DFT results

Al$_2$ZnTa [#119] by WC → bulk modulus 138 GPa